1. V3Cu intermetallic (Pm-3m, cubic), at the lattice parameters of V3Au: r²SCAN DOS near EF (about ±0.2 eV) 1.715 states/eV per atom, mean Fermi velocity ⟨vF⟩ 2.107 10⁵ m/s
2. niobium sulfide NbS2 (P6_3mc, hexagonal): r²SCAN+D3(BJ) DOS near EF (about ±0.2 eV) 0.605 states/eV per atom
3. Eu2HgSeTe2 (I4/mmm): optB88-vdW+U DOS near EF (about ±0.2 eV) 0.444 states/eV per atom, DOS spin polarization near EF 56.11 %, max. atomic spin moment ms 6.680 μ_B
4. YNb2Al4 intermetallic (I4/mmm, tetragonal): WC DOS near EF (about ±0.2 eV) 0.557 states/eV per atom
5. strontium vanadium fluoride SrVF6 (Fm-3m, cubic): LAK DOS near EF (about ±0.2 eV) 0.994 states/eV per atom, DOS spin polarization near EF 100 %, max. atomic spin moment ms 0.998 μ_B
6. NiAu2 intermetallic (Cmmm, orthorhombic): PBEsol+SOC DOS near EF (about ±0.2 eV) 1.031 states/eV per atom
7. V2GaC (P63/mmc), +2.4% biaxial strain in the (10-10) plane: LDA DOS near EF (about ±0.2 eV) 0.612 states/eV per atom
8. YAu4Ag2 (I4/mmm): LDA DOS near EF (about ±0.2 eV) 0.544 states/eV per atom
9. CuAuSn intermetallic (I4/mmm, tetragonal), uniaxial strain ε = +3.6% along [100]: r²SCAN DOS near EF (about ±0.2 eV) 0.295 states/eV per atom, energy difference ΔE with respect to the unstrained lattice 5.468 meV/atom, uniaxial stress (+ tensile, − compressive) 2.902 GPa
10. Al2Ti5C3 MAX phase, uniaxial strain ε = +2% along [11-20]: vdW-DF-cx DOS near EF (about ±0.2 eV) 0.347 states/eV per atom
11. nickel gallium arsenide Ni5GaAs (P4/mmm, tetragonal), at the lattice parameters of Ni5MgAs: LDA DOS near EF (about ±0.2 eV) 0.253 states/eV per atom
12. zinc-blende CoN, (110) plane strained biaxially by -2%: r²SCAN DOS near EF (about ±0.2 eV) 0.698 states/eV per atom, mean Fermi velocity ⟨vF⟩ 5.023 10⁵ m/s, energy difference ΔE with respect to the unstrained lattice 5.996 meV/atom, avg. in-plane stress (+ = tension) -5.092 GPa
13. Ca2PdAu3In2 intermetallic (P3m1, trigonal), (0001) plane strained biaxially by +1%: HSE06 DOS near EF (about ±0.2 eV) 0.373 states/eV per atom
14. TaTiCo2 intermetallic (P4/mmm, tetragonal), uniaxial strain ε = -3% along [001]: HLE17 DOS near EF (about ±0.2 eV) 1.345 states/eV per atom, mean Fermi velocity ⟨vF⟩ 3.140 10⁵ m/s
15. rock-salt HfN: WC DOS near EF (about ±0.2 eV) 0.302 states/eV per atom, mean Fermi velocity ⟨vF⟩ 10.96 10⁵ m/s
16. niobium selenide Nb5Se4 (I4/m, tetragonal), (110) plane strained biaxially by +1%: r²SCAN DOS near EF (about ±0.2 eV) 0.521 states/eV per atom, energy difference ΔE with respect to the unstrained lattice 2.536 meV/atom, avg. in-plane stress (+ = tension) 2.052 GPa
17. cobalt titanium rhodium selenide CoTiRhSe4 (Cm, monoclinic): PBEsol DOS near EF (about ±0.2 eV) 0.646 states/eV per atom, DOS spin polarization near EF -2.13 %, max. atomic spin moment ms 0.324 μ_B
18. U2NiZnSn2 intermetallic (P-6m2, hexagonal): r²SCAN DOS near EF (about ±0.2 eV) 0.818 states/eV per atom, DOS spin polarization near EF 38.30 %, max. atomic spin moment ms 2.838 μ_B
19. lanthanum nickel germanide LaNi2Ge (Cmcm, orthorhombic), biaxially strained by +1.6% in the (001) plane, cell otherwise fixed: PBEsol DOS near EF (about ±0.2 eV) 0.749 states/eV per atom, energy difference ΔE with respect to the unstrained lattice 6.588 meV/atom, avg. in-plane stress (+ = tension) 3.724 GPa
20. calcium lanthanum palladium arsenide CaLaPd2As2 (P-3m1, trigonal), (0001) plane strained biaxially by -0.75%: BEEF-vdW DOS near EF (about ±0.2 eV) 0.254 states/eV per atom
21. calcium tantalum oxide Ca2TaO4 (I4/mmm, tetragonal): HSE06 DOS near EF (about ±0.2 eV) 0.252 states/eV per atom
22. Ti2ZrSe2Te4 (P3m1), +1.6% biaxial strain in the (0001) plane: PBEsol DOS near EF (about ±0.2 eV) 0.737 states/eV per atom
23. PdCoSn (P4/nmm): LDA DOS near EF (about ±0.2 eV) 1.242 states/eV per atom, DOS spin polarization near EF -66.88 %, max. atomic spin moment ms 0.835 μ_B
24. Rh2La2MgLiSi4 (C222, orthorhombic): r²SCAN DOS near EF (about ±0.2 eV) 0.588 states/eV per atom